DFT results

Zr5CN4 (I4/m) by LDA → heat of formation -2.16 eV atom⁻¹
MnP2FeO6 (R3), -1.5% (0001) biaxial strain by GGA-PBE → ε⊥ (normal to the (0001) plane) 0.344 %
GeSiO4 (Cmmm), +1.5% uniaxial strain along [100] by GGA-PBEsol → static dielectric constant 12.7
BaSrTi2O6 (Pmm2) by GGA-PBE (remark: doubtful: it includes the strain energy of another functional's geometry) → heat of formation -3.10 eV atom⁻¹
ordered InSe0.5S0.5, nanosheet, in-plane strain: -1.5%, biaxial by RPBE → theoretical VBM–CBM gap 2.13 eV
HfZr2O6 (I4/mmm), under 12 GPa by GGA-PBE (remark: doubtful) → harmonic average of the effective mass of holes over crystal directions 0.711 m_e
SmZnSi (P4/nmm), -1.5% uniaxial strain along [100] by GGA-PBE → c 7.111 Å, theoretical density 6.467 g/cm^3, mean NN distance 2.754 Å, minimum first-shell distance around Si 2.592 Å, distance from Si to its farthest first-shell neighbor 2.622 Å, mean strain normal to the load axis 0.389 %
zinc tin arsenide (P3m1) by PET-OMat-S (machine-learned potential) → heat of formation -0.15 eV atom⁻¹; vs lab value: ZnSnAs2 (I-42d): formation enthalpy = -58.6 kJ/mol